Simulation summary

Within DFT (r2SCAN), Hf5Ge3(10-12) (#193) is found to have an E_surf of 1.9 J/m2.
Nd3Cu3Bi4 (#220) was studied in hybrid DFT (HSE06) (remark: 4f levels left out), where its calculated electronic band gap equals 0.5 eV.
Within DFT (r2SCAN), the (100) surface of SnVO4 (I41md) is found to have an E_surf of 0.7 J/m2.
SrBi6V4O20 (#2) was studied in hybrid DFT (HSE06), where its calculated smallest direct band-gap energy Eg,dir equals 4.28 eV, its mass per unit volume equals 6.51 g cm⁻³ and its E_compound − E_competing phases equals -16 meV per atom.
NaYZn2F8 (#97) was studied in AFQMC on cohesion (with the RPA's size correction), where its AFQMC cohesive energy equals 4.50 eV/atom and its fraction of the cohesive energy due to electron correlation equals 24 %.
Within DFT (r2SCAN), CsCO2F (#11) is found to have a V/N of 22 Å3/atom.
Sr2Zn3As2O2 (#139) was studied in DFT (r2SCAN), where its mass per unit volume equals 5.81 g cm⁻³, its E_compound − E_competing phases equals -4 meV per atom and its cohesive energy Ec equals 3.65 eV/atom.
Within hybrid DFT (HSE06), silicon monotelluride (#36) is found to have a calculated smallest direct band-gap energy Eg,dir of 1.08 eV.